Simulation summary

We ran RPBE//rev-vdW-DF2 on Ru(chd)(CO)₃* → Ru(cyclo[CH₂CHCHCHCHCH])(CO)₃* + H* on Ru(0001)/CO (3.8 CO per nm²) (1.59 nm² cell, chd: 1,3-cyclohexadiene) and found that its activation barrier from the adsorbed reactant is 1.34 eV and its energy of the transition state relative to the gas-phase reactant is 0.53 eV. When the loss of one H atom from adsorbed (CH₃)₃CNH₂ to the Hf/N-terminated HfN(100) surface, leaving (CH₃)₃CNH* and H* is calculated with optB88-vdW//rev-vdW-DF2 (remark: the same calculation in rev-vdW-DF2 missed its lab check; the barrier may be too low, as DFT didn't follow the whole path), the activation barrier from the adsorbed reactant is 1.03 eV and the energy of the transition state relative to the gas-phase reactant is -0.37 eV. When the reaction Si(CH3)2(CHCH2)* → Si(CH3)(CHCH2)* + CH3* on Al/Cu-terminated θ-CuAl2(101) is calculated with RPBE//rev-vdW-DF2, the activation barrier from the adsorbed reactant is 0.98 eV. We ran optB88-vdW//rev-vdW-DF2 on the reaction CoCp(CO)2* → Co(cyclo[CCHCHCHCH])(CO)2* + H* on Si-terminated CoSi2(111) precovered with 6.1 I per nm² (1.49 nm² cell) (remark: the same calculation in rev-vdW-DF2 missed its lab check on clean surfaces' barriers; the layer rearranges into a higher form than its reference, and a lower one may exist; the search may have missed a lower arrangement of the layer) and found that its activation barrier from the adsorbed reactant is 2.22 eV and its energy of the transition state relative to the gas-phase reactant is 1.54 eV.